Computed values

| Crystal | System | Theory | Remark | Result |
|---|---|---|---|---|
| the reaction Mo(NH3)F3* → Mo(NH2)F3* + H* on Mo/N-terminated β-Mo2N(001) | - | rev-vdW-DF2 | this method missed its lab check | activation barrier relative to the adsorbed reactant 0.65 eV |
| reaction Rh(MeCp)* → Rh* + (MeCp)* on Rh(211) | - | optB88-vdW//rev-vdW-DF2 | the same calculation in rev-vdW-DF2 missed its lab check | activation barrier relative to the adsorbed reactant 0.47 eV |
| the reaction Cu(acac)2* → Cu(acac)* + acac* on Al-terminated θ-CuAl2(001) precovered with 15.9 Al per nm² | 1.83 nm² cell, acac: acetylacetonate | optB88-vdW//rev-vdW-DF2 | the same calculation in rev-vdW-DF2 missed its lab check on clean surfaces' barriers; a bond is so stretched that an adsorbate may be little more than its pieces; an adsorbed state may be short-lived; it may split as it lands; the saddle is mainly another motion than the bond's breaking | activation barrier relative to the adsorbed reactant 0.01 eV |
| surface reaction HCl(ads) → Cl(ads) + H(ads) on Al/Sc-terminated Al<sub>3</sub>Sc(111) | - | optB88-vdW//rev-vdW-DF2 | the same calculation in rev-vdW-DF2 missed its lab check; the path may rise further; probably too high; only an estimate, as no saddle converged | activation barrier relative to the adsorbed reactant 0.00 eV; transition-state energy relative to the gas-phase reactant -0.38 eV |
| reaction HI* → H* + I* on Si-terminated HfSi(210) (axes b < c < a) | - | RPBE//rev-vdW-DF2 | the saddle is mainly another motion than the bond's breaking | activation barrier relative to the adsorbed reactant 0.12 eV; transition-state energy relative to the gas-phase reactant -0.16 eV |
| the reaction cyclo[C(CHCH)CHCHCHCHCH]* → cyclo[C(CHC)CHCHCHCHCH]* + H* on Ru(10-15) | - | rev-vdW-DF2 | this method missed its lab check | activation barrier relative to the adsorbed reactant 0.38 eV |
| CH<sub>3</sub>C(C)CH* → CH<sub>3</sub>CC* + CH* on Al-terminated γ-TiAl(110) | - | RPBE//rev-vdW-DF2 | - | activation barrier relative to the adsorbed reactant 0.76 eV |
| scission of SiI<sub>2</sub>* into SiI* and I* on the (011) face of PtSi terminated by Si (axes b < a < c) | - | rev-vdW-DF2 | this method missed its lab check | activation barrier relative to the adsorbed reactant 0.04 eV; transition-state energy relative to the gas-phase reactant -2.28 eV |
| CH<sub>2</sub>CHO(a) → CH<sub>2</sub>CO(a) + H(a) on the Cu(111) facet | - | RPBE//rev-vdW-DF2 | - | activation barrier relative to the adsorbed reactant 0.88 eV |
| SiF<sub>3</sub>N(CH<sub>3</sub>)<sub>2</sub>* → N(CH<sub>3</sub>)<sub>2</sub>* + SiF<sub>3</sub>* on Si-terminated tetragonal MoSi<sub>2</sub>(112) | - | RPBE//rev-vdW-DF2 | the reactant is unbound in this method, so this means little | activation barrier relative to the adsorbed reactant 0.77 eV |
| the reaction AlHI2* → AlHI* + I* on Mo(110) | - | r²SCAN+rVV10//rev-vdW-DF2 | the same calculation in rev-vdW-DF2 missed its lab check; a bond is so stretched that an adsorbate may be little more than its pieces | activation barrier relative to the adsorbed reactant 0.22 eV |
| reaction AlH2(Me-amd)* → AlH(Me-amd)* + H* on Al-terminated RuAl(100) | Me-amd: N,N'-dimethylacetamidinate | rev-vdW-DF2 | this method missed its lab check | activation barrier relative to the adsorbed reactant 1.13 eV; transition-state energy relative to the gas-phase reactant -1.35 eV |